First-principles data

Within r2SCAN+rVV10, a ferroelectric Pca2_1 ZrO2(001) film sandwiched between Ti-terminated TiN(111) electrodes under short-circuit conditions (6 cation planes thick, rock-salt TiN strained to fit the film, abrupt single-domain model, polarization counted from cubic fluorite) (remark: not checked against measurements) is found to have an average out-of-plane polar cation–anion displacement in the bulk of 0.29 angstrom.